Simulation summary

compound & symmetry & functional & result \\
\hline
Zn2Ni9Hf & P4/mmm & r2SCAN & electric field gradient Vzz at Hf 0.95 ×10²¹ V/m²; electric field gradient asymmetry η at the hafnium nucleus 0.00; magnitude of the Hf quadrupole coupling constant 77.3 MHz; highest zero-field quadrupole resonance frequency of the Hf nuclei 16.6 MHz; electric field gradient Vzz at Zn 0.18 ×10²¹ V/m²; electric field gradient asymmetry η at the zinc nucleus 0.00 \\
Al2CuAgSe4 & I-42m & r2SCAN & linear pressure coefficient of Eg 63.4 meV/GPa; calculated ∂Eg/∂(ln V) -4.21 eV; calculated hydrostatic deformation potential of the lowest direct gap (dE/d ln V) -4.21 eV; bulk modulus (K) 66.4 GPa \\
PbPt5Si & P4/mmm & r2SCAN & stiffness matrix element C11 278 GPa; stiffness matrix element C12 209 GPa; stiffness matrix element C13 140 GPa; stiffness matrix element C33 272 GPa; stiffness matrix element C44 45.8 GPa; stiffness matrix element C66 122 GPa \\
TiAg2GeO5 & Cmc21 & r2SCAN & r2SCAN band gap without spin-orbit coupling 1.39 eV \\
BaMo2O2(P2O7)2 & P21/c & r²SCAN+U & stiffness matrix element C46 9.4 GPa \\
La2Ni2In & Cmmm & r2SCAN & magnitude of the Ni quadrupole coupling constant 24.9 MHz; highest zero-field quadrupole resonance frequency of the Ni nuclei 12.9 MHz; electric field gradient Vzz at In -9.16 ×10²¹ V/m²; electric field gradient asymmetry η at the indium nucleus 0.43; magnitude of the In quadrupole coupling constant 171 MHz; highest zero-field quadrupole resonance frequency of the In nuclei 28.1 MHz \\
LaHPo & P-6m2 & r²SCAN shifted to the HSE06 gap+SOC & calculated onset energy in excess of the band gap Eg 0.42 eV; direct-transition absorption onset at α = 10 × 10⁴ cm⁻¹ 2.47 eV; direct-transition absorption coefficient α(589 nm) 1.9 per μm; ideal PCE at 0.5 μm absorber thickness (direct transitions only) 15.9 % \\
PaNa3Cl7 & Cm & r²SCAN+rVV10 & spin splitting between the valence band edges 2.22 eV; spin splitting between the conduction band edges 0.45 eV \\
Fr2SnN6H12 & P-3 & HSE06 & calculated minimum direct band gap 3.68 eV; calculated energy gap including spin-orbit interaction 3.60 eV; calculated minimum direct band gap with spin-orbit coupling 3.60 eV \\
SnAl3Cu4La2 & P-4m2 & r2SCAN & Drude plasma energy ħΩ_p 4.43 eV; √⟨v_F²⟩ 5.07 ×10⁵ m/s; product of resistivity and mean free path 13.9 ×10⁻¹⁶ Ω m²; ħω_p,min 3.54 eV; largest intraband plasma frequency 4.82 eV; figure of merit ρλ along the optimal transport axis 11.9 ×10⁻¹⁶ Ω m² \\
Ca5Cr3O13 & P1 & r²SCAN+U & stiffness matrix element C45 0.1 GPa; stiffness matrix element C46 0.4 GPa; stiffness matrix element C56 -4.0 GPa \\
GaIn2Mg6 & C2/m & r2SCAN & spectral width of the hyperbolic regime 0.00 eV; average imaginary part of the interband relative permittivity (800–2500 nm) 81 \\